Simulation summary

one adsorbed Cl atom on an Hf(0001) substrate by transition-state theory on RPBE with PBEsol's prefactor (remark: the same calculation in r2SCAN+rVV10 missed its lab check on barriers; the program warned about an electronic state; the slab's magnetism may be an artefact) → k_hop per path along the easiest direction (T = 25 °C) 1.5e+09 s⁻¹, k_hop per path along the easiest direction (T = 100 °C) 6.9e+09 s⁻¹, k_hop per path along the easiest direction (T = 250 °C) 3.8e+10 s⁻¹, k_hop per path along the easiest direction (T = 400 °C) 9.9e+10 s⁻¹
single platinum adatom on copper (110) subjected to 1.5% in-plane biaxial compression by transition-state theory on r2SCAN+rVV10 (remark: not checked against measurements) → k_hop per path along the easiest direction (T = 25 °C) 6200 s⁻¹, k_hop per path along the easiest direction (T = 100 °C) 310000 s⁻¹, k_hop per path along the easiest direction (T = 250 °C) 2.7e+07 s⁻¹, k_hop per path along the easiest direction (T = 400 °C) 3.3e+08 s⁻¹
isolated Co adatom on Rh(111) under 1.5% biaxial tensile strain by transition-state theory on RPBE with PBEsol's prefactor (remark: not checked against measurements) → k_hop per path along the easiest direction (T = 25 °C) 2.6e+09 s⁻¹, k_hop per path along the easiest direction (T = 100 °C) 1.1e+10 s⁻¹, k_hop per path along the easiest direction (T = 250 °C) 5.7e+10 s⁻¹, k_hop per path along the easiest direction (T = 400 °C) 1.4e+11 s⁻¹
single copper adatom on aluminum (111) subjected to 3% in-plane biaxial compression by transition-state theory on r2SCAN+rVV10 (remark: not checked against measurements; only a scale, as the barrier is under 3 kT) → k_hop per path along the easiest direction (T = 25 °C) 4.1e+11 s⁻¹, k_hop per path along the easiest direction (T = 100 °C) 5.8e+11 s⁻¹, k_hop per path along the easiest direction (T = 250 °C) 8.5e+11 s⁻¹, k_hop per path along the easiest direction (T = 400 °C) 1.1e+12 s⁻¹
one adsorbed S atom on an Pd(100) substrate by transition-state theory on r2SCAN+rVV10 with PBEsol's prefactor (remark: this method missed its lab check on barriers; the slab's magnetism may be an artefact) → k_hop per path along the easiest direction (T = 25 °C) 2.3e-09 s⁻¹, k_hop per path along the easiest direction (T = 100 °C) 4.6e-05 s⁻¹, k_hop per path along the easiest direction (T = 250 °C) 3.7 s⁻¹, k_hop per path along the easiest direction (T = 400 °C) 1900 s⁻¹
one adsorbed Si atom on an Ag(110) substrate by transition-state theory on PBEsol with r2SCAN+rVV10's prefactor (remark: the same calculation in r2SCAN+rVV10 missed its lab check on barriers) → k_hop per path along the easiest direction (T = 25 °C) 1.7e+07 s⁻¹, k_hop per path along the easiest direction (T = 100 °C) 2e+08 s⁻¹, k_hop per path along the easiest direction (T = 250 °C) 3.3e+09 s⁻¹, k_hop per path along the easiest direction (T = 400 °C) 1.6e+10 s⁻¹
a single Ge adatom on Pt(100) by transition-state theory on PBEsol with r2SCAN+rVV10's prefactor (remark: the same calculation in r2SCAN+rVV10 missed its lab check on barriers) → k_hop per path along the easiest direction (T = 25 °C) 1.2e-05 s⁻¹, k_hop per path along the easiest direction (T = 100 °C) 0.039 s⁻¹, k_hop per path along the easiest direction (T = 250 °C) 420 s⁻¹, k_hop per path along the easiest direction (T = 400 °C) 71000 s⁻¹
lone Mg ad-atom directly on AlN(10-10), with no layer in between by transition-state theory on PBEsol with r2SCAN+rVV10's prefactor (remark: the same calculation in r2SCAN+rVV10 missed its lab check on barriers) → k_hop per path along the easiest direction (T = 25 °C) 3.4e+10 s⁻¹, k_hop per path along the easiest direction (T = 100 °C) 8.7e+10 s⁻¹
Os/β-Si3N4(0001) (single adatom, clean surface) by transition-state theory on rev-vdW-DF2 with r2SCAN+rVV10's prefactor (remark: the same calculation in r2SCAN+rVV10 missed its lab check on barriers; the surface is metastable, as it has a lower form) → k_hop per path along the easiest direction (T = 25 °C) 2.6e-37 s⁻¹, k_hop per path along the easiest direction (T = 100 °C) 2.1e-27 s⁻¹, k_hop per path along the easiest direction (T = 250 °C) 4.1e-16 s⁻¹, k_hop per path along the easiest direction (T = 400 °C) 7.4e-10 s⁻¹
Ge/1T-SnS2 monolayer (single adatom) by transition-state theory on r2SCAN+rVV10 (remark: this method missed its lab check on barriers; may depend on the cell and k-mesh) → k_hop per path along the easiest direction (T = 25 °C) 2.5e+07 s⁻¹, k_hop per path along the easiest direction (T = 100 °C) 2.7e+08 s⁻¹, k_hop per path along the easiest direction (T = 250 °C) 4.2e+09 s⁻¹, k_hop per path along the easiest direction (T = 400 °C) 1.9e+10 s⁻¹
isolated Mg adatom on the 4H SiC(0001) surface in which each top Si atom carries a single H by transition-state theory on r2SCAN+rVV10 (remark: this method missed its lab check on barriers; a barrier under about 0.01 eV isn't resolved; the prefactor is assumed, and may be tenfold off; only a scale, as the barrier is under 3 kT) → k_hop per path along the easiest direction (T = 25 °C) 4.7e+12 s⁻¹, k_hop per path along the easiest direction (T = 100 °C) 6.3e+12 s⁻¹, k_hop per path along the easiest direction (T = 250 °C) 9.3e+12 s⁻¹, k_hop per path along the easiest direction (T = 400 °C) 1.2e+13 s⁻¹
one adsorbed Co atom on an Zn(0001) substrate by transition-state theory on PBEsol with r2SCAN+rVV10's prefactor (remark: the same calculation in r2SCAN+rVV10 missed its lab check on barriers; the adatom is metastable, as it's lower once it enters or rearranges the surface; functionals disagree on its spin) → k_hop per path along the easiest direction (T = 25 °C) 5.7e+08 s⁻¹, k_hop per path along the easiest direction (T = 100 °C) 3.2e+09 s⁻¹, k_hop per path along the easiest direction (T = 250 °C) 2.3e+10 s⁻¹, k_hop per path along the easiest direction (T = 400 °C) 7e+10 s⁻¹